At the HISS level, hydrogen at an interstitial site paired with an iron atom occupying a gallium lattice site in hexagonal GaN (net spin 5 μB at charge +1 and 4 μB at charge 0, in a metastable form at charge 0) (remark: a lower electronic state was found; such values missed their lab check) shows a lattice relaxation energy in charge state +1, starting from the relaxed structure of charge state 0 of 0.77 eV, a Huang–Rhys factor in charge state +1, starting from the geometry of charge state 0 of 23, an effective phonon energy at charge +1, +1/0 configuration coordinate of 29 meV, a lattice relaxation energy in charge state 0, starting from the relaxed structure of charge state +1 of 1.02 eV, a Huang–Rhys factor in charge state 0, starting from the geometry of charge state +1 of 30 and an effective phonon energy at charge 0, +1/0 configuration coordinate of 31 meV. At the HSE level, Ge on Si's site next to interstitial N in diamond cubic Si in Fd-3m (net spin 1 μB at charge 0 and 0 μB at charge -1, in a metastable form at charge -1) (remark: such values missed their lab check) shows a lattice relaxation energy in charge state 0, starting from the relaxed structure of charge state -1 of 0.24 eV, a Huang–Rhys factor in charge state 0, starting from the geometry of charge state -1 of 12, an effective phonon energy at charge 0, 0/-1 configuration coordinate of 19 meV, a lattice relaxation energy in charge state -1, starting from the relaxed structure of charge state 0 of 0.16 eV, a Huang–Rhys factor in charge state -1, starting from the geometry of charge state 0 of 9.1 and an effective phonon energy at charge -1, 0/-1 configuration coordinate of 18 meV. At the HISS level, an oxygen vacancy defect paired with a magnesium atom occupying a silicon lattice site in alpha-quartz SiO2 (net spin 1 μB at charge +1 and 0 μB at charge 0) (remark: such values missed their lab check) shows a lattice relaxation energy in charge state +1, starting from the relaxed structure of charge state 0 of 1.36 eV, a Huang–Rhys factor in charge state +1, starting from the geometry of charge state 0 of 30, an effective phonon energy at charge +1, +1/0 configuration coordinate of 37 meV, a lattice relaxation energy in charge state 0, starting from the relaxed structure of charge state +1 of 1.67 eV, a Huang–Rhys factor in charge state 0, starting from the geometry of charge state +1 of 33 and an effective phonon energy at charge 0, +1/0 configuration coordinate of 45 meV. At the HISS level, a tin atom occupying a hafnium lattice site paired with a carbon atom occupying an oxygen lattice site in monoclinic HfO2 in P21/c (on the O site with 3 Hf neighbours at a mean 2.08 Å, net spin 2 μB at charge 0 and 1 μB at charge -1, in a metastable form at charge -1) (remark: one charge is never the lowest (negative U); the spin is unsure; such values missed their lab check) shows a lattice relaxation energy in charge state 0, starting from the relaxed structure of charge state -1 of 1.11 eV, a Huang–Rhys factor in charge state 0, starting from the geometry of charge state -1 of 29, an effective phonon energy at charge 0, 0/-1 configuration coordinate of 33 meV, a lattice relaxation energy in charge state -1, starting from the relaxed structure of charge state 0 of 1.15 eV, a Huang–Rhys factor in charge state -1, starting from the geometry of charge state 0 of 29 and an effective phonon energy at charge -1, 0/-1 configuration coordinate of 34 meV. According to HSE, hydrogen at an interstitial site paired with a chlorine atom occupying a carbon lattice site in 4H-SiC (on the quasi-cubic site of C, net spin 0 μB at charge +2 and 1 μB at charge +1) (remark: such values missed their lab check) has a lattice relaxation energy in charge state +2, starting from the relaxed structure of charge state +1 of 0.68 eV, a Huang–Rhys factor in charge state +2, starting from the geometry of charge state +1 of 13, an effective phonon energy at charge +2, +2/+1 configuration coordinate of 48 meV, a lattice relaxation energy in charge state +1, starting from the relaxed structure of charge state +2 of 0.37 eV, a Huang–Rhys factor in charge state +1, starting from the geometry of charge state +2 of 7.6 and an effective phonon energy at charge +1, +2/+1 configuration coordinate of 41 meV. According to r²SCAN, a gallium vacancy defect paired with a hafnium atom occupying an indium lattice site in monoclinic InGaZnO4 in P2/m (with its cations ordered, on the In site with 6 O neighbours at a mean 2.19 Å, net spin 3 μB at charge +3 and 2 μB at charge +2) (remark: the same atoms are lower as another defect; the spin is unsure; one charge would lose its carrier to a band; such values missed their lab check) has a lattice relaxation energy in charge state +3, starting from the relaxed structure of charge state +2 of 0.58 eV. At the DD-r2SCAN level, a nickel atom occupying a hafnium lattice site in tetragonal HfSiO4 in I41/amd (net spin 2 μB at charge 0 and 3 μB at charge -1) (remark: such values missed their lab check) shows a lattice relaxation energy in charge state 0, starting from the relaxed structure of charge state -1 of 1.35 eV and a lattice relaxation energy in charge state -1, starting from the relaxed structure of charge state 0 of 5.23 eV. According to HSE, a rhenium atom occupying an aluminum lattice site in α-Al2O3 (net spin 1 μB at charge -3 and 0 μB at charge -4) (remark: one charge is never the lowest (negative U); an unsure charge correction; such values missed their lab check) has a lattice relaxation energy in charge state -3, starting from the relaxed structure of charge state -4 of 1.32 eV, a Huang–Rhys factor in charge state -3, starting from the geometry of charge state -4 of 35, an effective phonon energy at charge -3, -3/-4 configuration coordinate of 29 meV, a lattice relaxation energy in charge state -4, starting from the relaxed structure of charge state -3 of 1.25 eV, a Huang–Rhys factor in charge state -4, starting from the geometry of charge state -3 of 27 and an effective phonon energy at charge -4, -3/-4 configuration coordinate of 37 meV. At the HSE level, a vacancy of Ti in rutile TiO2 in P42/mnm (net spin 2 μB at charge 0 and 1 μB at charge -1) (remark: one charge is never the lowest (negative U); depends on the cell's size; such values missed their lab check) shows a lattice relaxation energy in charge state -1, starting from the relaxed structure of charge state 0 of 1.70 eV. According to HSE, oxygen at an interstitial site paired with a phosphorus atom occupying a silicon lattice site in beta-Si3N4 (net spin 0 μB at charge +1 and 1 μB at charge 0, in a metastable form at charge +1) (remark: it has rearranged away from the named sites; the pair isn't bound at some charges; such values missed their lab check) has a lattice relaxation energy in charge state 0, starting from the relaxed structure of charge state +1 of 3.93 eV. According to HSE, hydrogen at an interstitial site paired with a carbon atom occupying an oxygen lattice site in bixbyite In2O3 (net spin 1 μB at charge +2 and 0 μB at charge +1) (remark: it has rearranged away from the named sites; one charge is never the lowest (negative U); a lower electronic state was found; such values missed their lab check) has a lattice relaxation energy in charge state +2, starting from the relaxed structure of charge state +1 of 0.99 eV, a Huang–Rhys factor in charge state +2, starting from the geometry of charge state +1 of 29, an effective phonon energy at charge +2, +2/+1 configuration coordinate of 30 meV, a lattice relaxation energy in charge state +1, starting from the relaxed structure of charge state +2 of 0.97 eV, a Huang–Rhys factor in charge state +1, starting from the geometry of charge state +2 of 27 and an effective phonon energy at charge +1, +2/+1 configuration coordinate of 32 meV. According to r²SCAN, a tantalum atom occupying a hafnium lattice site in ordered Hf0.5Zr0.5O2 in Pc (net spin 0 μB at charge -3 and 1 μB at charge -4) (remark: one charge would lose its carrier to a band; from an extrapolated curve; such values missed their lab check) has a lattice relaxation energy in charge state -4, starting from the relaxed structure of charge state -3 of 0.73 eV and a Huang–Rhys factor in charge state -4, starting from the geometry of charge state -3 of 40. At the HISS level, Na on C's site in C in Fd-3m (net spin 2 μB at charge -1 and 1 μB at charge -2) (remark: the spin is unsure; such values missed their lab check) shows a lattice relaxation energy in charge state -1, starting from the relaxed structure of charge state -2 of 0.17 eV, a Huang–Rhys factor in charge state -1, starting from the geometry of charge state -2 of 4.1, an effective phonon energy at charge -1, -1/-2 configuration coordinate of 40 meV, a lattice relaxation energy in charge state -2, starting from the relaxed structure of charge state -1 of 0.16 eV, a Huang–Rhys factor in charge state -2, starting from the geometry of charge state -1 of 4.3 and an effective phonon energy at charge -2, -1/-2 configuration coordinate of 38 meV. According to r²SCAN, a vanadium atom occupying a zinc lattice site in wurtzite ZnO (net spin 1 μB at charge +2 and 2 μB at charge +1) (remark: such values missed their lab check) has a lattice relaxation energy in charge state +2, starting from the relaxed structure of charge state +1 of 0.92 eV, a Huang–Rhys factor in charge state +2, starting from the geometry of charge state +1 of 17, an effective phonon energy at charge +2, +2/+1 configuration coordinate of 52 meV and an effective phonon energy at charge +1, +2/+1 configuration coordinate of 51 meV. At the HISS level, C on O's site in hexagonal La2O3 in P-3m1 (net spin 1 μB at charge +5 and 0 μB at charge +4, in a metastable form at charge +5) (remark: it has rearranged away from the named sites; one charge is never the lowest (negative U); an unsure charge correction; such values missed their lab check) shows a lattice relaxation energy in charge state +5, starting from the relaxed structure of charge state +4 of 1.52 eV, a Huang–Rhys factor in charge state +5, starting from the geometry of charge state +4 of 49, an effective phonon energy at charge +5, +5/+4 configuration coordinate of 27 meV, a lattice relaxation energy in charge state +4, starting from the relaxed structure of charge state +5 of 1.79 eV, a Huang–Rhys factor in charge state +4, starting from the geometry of charge state +5 of 48 and an effective phonon energy at charge +4, +5/+4 configuration coordinate of 34 meV. At the HSE level, a nitrogen atom occupying an oxygen lattice site in rutile GeO2 (net spin 0 μB at charge +5 and 1 μB at charge +4, in a metastable form at charge +4) (remark: it has rearranged away from the named sites; the same atoms are lower as another defect; an unsure charge correction; from an extrapolated curve; such values missed their lab check) shows a lattice relaxation energy in charge state +4, starting from the relaxed structure of charge state +5 of 1.15 eV and a Huang–Rhys factor in charge state +4, starting from the geometry of charge state +5 of 25. According to DD-r2SCAN, Pt on Mg's site in MgO in Fm-3m (net spin 2 μB at charge 0 and 1 μB at charge -1) (remark: such values missed their lab check) has a lattice relaxation energy in charge state 0, starting from the relaxed structure of charge state -1 of 1.57 eV, a Huang–Rhys factor in charge state 0, starting from the geometry of charge state -1 of 27, an effective phonon energy at charge 0, 0/-1 configuration coordinate of 51 meV, a lattice relaxation energy in charge state -1, starting from the relaxed structure of charge state 0 of 1.59 eV, a Huang–Rhys factor in charge state -1, starting from the geometry of charge state 0 of 28 and an effective phonon energy at charge -1, 0/-1 configuration coordinate of 51 meV. At the HSE level, W on Al's site in wurtzite AlN in P63mc (net spin 4 μB at charge -1 and 5 μB at charge -2) (remark: such values missed their lab check) shows a lattice relaxation energy in charge state -1, starting from the relaxed structure of charge state -2 of 1.01 eV, a Huang–Rhys factor in charge state -1, starting from the geometry of charge state -2 of 46, an effective phonon energy at charge -1, -1/-2 configuration coordinate of 18 meV, a lattice relaxation energy in charge state -2, starting from the relaxed structure of charge state -1 of 0.90 eV, a Huang–Rhys factor in charge state -2, starting from the geometry of charge state -1 of 38 and an effective phonon energy at charge -2, -1/-2 configuration coordinate of 19 meV. At the r²SCAN level, a zinc atom occupying a gallium lattice site in beta-Ga2O3 (on the Ga site with 4 O neighbours at a mean 1.84 Å, net spin 2 μB at charge +1 and 1 μB at charge 0, in a metastable form at charge 0) (remark: one charge would lose its carrier to a band; from an extrapolated curve; such values missed their lab check) shows a lattice relaxation energy in charge state +1, starting from the relaxed structure of charge state 0 of 0.65 eV and a Huang–Rhys factor in charge state +1, starting from the geometry of charge state 0 of 18. At the HSE level, a lanthanum atom occupying a zirconium lattice site in monoclinic ZrO2 in P21/c (net spin 1 μB at charge 0 and 0 μB at charge -1) (remark: the same atoms are lower as another defect; from an extrapolated curve; such values missed their lab check) shows a lattice relaxation energy in charge state 0, starting from the relaxed structure of charge state -1 of 1.12 eV and a Huang–Rhys factor in charge state 0, starting from the geometry of charge state -1 of 29. According to HISS, interstitial phosphorus in zinc-blende InP in F-43m (net spin 0 μB at charge +3 and 1 μB at charge +2) (remark: one charge is never the lowest (negative U); such values missed their lab check) has a lattice relaxation energy in charge state +3, starting from the relaxed structure of charge state +2 of 0.65 eV and a lattice relaxation energy in charge state +2, starting from the relaxed structure of charge state +3 of 0.91 eV.